Calculated properties

Fe8Ge2Si9 [Cmmm]
functional: r²SCAN
volume: 12 Å³ per atom

TiWMn2 [Fm-3m]
functional: r²SCAN
shear modulus: 134 GPa
Young's modulus: 343 GPa

Ga2TiO4Se [Pnma]
functional: r2SCAN+U+rVV10
calculated band gap: 0.2 eV

MnRu3Si4 [R3]
functional: GGA-PBEsol
remark: the magnetic order is undecided
net moment: 0.1 μB per atom

SnSb2O7 [C2221]
functional: r2SCAN+rVV10
volume: 12 Å³ per atom

DyVO4 [P4/nbm]
functional: r²SCAN
energy of formation: -3.2 eV per atom

MgTa2O4 [Pnnm]
functional: r²SCAN
energy of formation: -2.7 eV per atom

Re(NH3)2O(OH)2·2H2O [C2]
functional: r2SCAN+rVV10
largest atomic moment: 1.08 μB
magnetisation: 0.00 T

NiAl3O5 [P2/m], double counting: following, bands: r2scan, kelvin: 600
functional: r2SCAN+DMFT at 600 K
share of one kind of magnetic ion in the states at the poorer edge of the gap by DMFT: 0.00 %

LiZnTiRuO6 [R3]
functional: r2SCAN+U
net moment: 0.0 μB per atom

FeCo2Os [Cmcm]
functional: GGA-PBEsol
energy of formation: 0.0 eV per atom

Cu2Si5 [R-3m], spin-restricted
functional: r²SCAN
volume: 18 Å³ per atom

Cu2Ni3O5 [C2/m]
functional: r2SCAN+U
volume: 9 Å³ per atom

CoGaTaS5 [Pnma]
functional: r2SCAN+rVV10
density: 4.74 g/cm³
energy above competing phases: 90 meV/atom
cohesive energy: 4.76 eV/atom
states at Fermi level: 0.32 per eV per atom

AgVI3 [R3c]
functional: r2SCAN+U+rVV10
net moment: 0.6 μB per atom

Si2Se3 [P1]
functional: r2SCAN+rVV10
energy of formation: -0.4 eV per atom

Y4InN5 [R-3m]
functional: r2SCAN+rVV10
energy of formation: -1.6 eV per atom

YCo2GaO5 [P6_3/mmc]
functional: r²SCAN
volume: 12 Å³ per atom

dimanganese phosphide [Fm-3m]
functional: r²SCAN
net moment: 0.0 μB per atom

SrTeF6 [R-3]
functional: r²SCAN
net moment: 0.0 μB per atom

LaAuS [C2/m]
functional: r2SCAN+rVV10
remark: the magnetic order is undecided
largest atomic moment: 0.07 μB
magnetisation: 0.01 T
size of the spin polarisation at Fermi level: 3 %

Ni3Pd4Cu [P4mm]
functional: r²SCAN
shear modulus: 65 GPa
Young's modulus: 175 GPa

TiAg5Hg [P2/m]
functional: r²SCAN
density: 10.56 g/cm³
energy above competing phases: 10 meV/atom
cohesive energy: 2.81 eV/atom
states at Fermi level: 0.35 per eV per atom

Mg2Cd3S5 [C2]
functional: r2SCAN+rVV10
net moment: 0.0 μB per atom